First-principles data

* 6R-CaSi2 (space group R-3m), Sc substituting for Ca, 1 in 8: LAK density of electronic states g(E) within roughly 0.4 eV on either side of the Fermi level 0.226 states/eV per atom
* Sr2MgGa3Sn4 (space group C222): r2SCAN density of electronic states g(E) within roughly 0.4 eV on either side of the Fermi level 0.323 states/eV per atom
* IrTaSi (space group Pnma), Ta-site Ag, 25% Ag substitution: rSCAN density of electronic states g(E) within roughly 0.4 eV on either side of the Fermi level 0.513 states/eV per atom
* AlPd6Ba2B (space group C2/m): r2SCAN density of electronic states g(E) within roughly 0.4 eV on either side of the Fermi level 0.379 states/eV per atom
* AlRu4Ti2Hf (space group Pmmm): LDA density of electronic states g(E) within roughly 0.4 eV on either side of the Fermi level 0.401 states/eV per atom
* LaNiO3 (space group R-3c): r2SCAN density of electronic states g(E) within roughly 0.4 eV on either side of the Fermi level 0.274 states/eV per atom
* AlTi2C MAX phase (space group P6_3/mmc), Al-site Pb, 5.56% Pb substitution: PBEsol density of electronic states g(E) within roughly 0.4 eV on either side of the Fermi level 0.400 states/eV per atom
* ordered ZrPtTe1.5Se2.5 (space group Pm): HSE06 density of electronic states g(E) within roughly 0.4 eV on either side of the Fermi level 0.104 states/eV per atom
* In6NPSb4 (space group Pmm2), Sb-site Ge (site 1 of 2), substituted fraction x = 1/8: HSE06 density of electronic states g(E) within roughly 0.4 eV on either side of the Fermi level 0.130 states/eV per atom
* MoNbSi2C4 (space group P3m1), Si-site Sb (site 1 of 2), substituted fraction x = 1/8: HSE03 density of electronic states g(E) within roughly 0.4 eV on either side of the Fermi level 0.385 states/eV per atom
* Hf2CSb (space group R-3m): BEEF-vdW density of electronic states g(E) within roughly 0.4 eV on either side of the Fermi level 0.548 states/eV per atom
* AgPdSc2 (space group Fm-3m), neutral Sc antisite on the Pd site, supercell size: 32 atoms: optB88-vdW density of electronic states g(E) within roughly 0.4 eV on either side of the Fermi level 0.959 states/eV per atom
* Sn3In5Au4 (space group R3m), In-site Cd (site 1 of 5), 20% Cd substitution: TASK density of electronic states g(E) within roughly 0.4 eV on either side of the Fermi level 0.295 states/eV per atom
* Al2Co (space group P4/mmm), neutral Co interstitial, supercell size: 24 atoms: PBEsol density of electronic states g(E) within roughly 0.4 eV on either side of the Fermi level 0.452 states/eV per atom
* Fe11Si5 (space group Pm-3m), Fe-site Sn (next to 8 Fe), 9.09% Sn substitution: r2SCAN+SOC density of electronic states g(E) within roughly 0.4 eV on either side of the Fermi level 0.526 states/eV per atom, net μ_spin per cell 8.347 μB, largest single-site spin moment (m_max) 2.946 μB, largest magnitude of the atomic orbital moment μL 0.038 μB
* Hf3Si2 (space group P4/mbm), neutral Hf vacancy (6-fold site), 30-atom cell: HSE06 density of electronic states g(E) within roughly 0.4 eV on either side of the Fermi level 0.498 states/eV per atom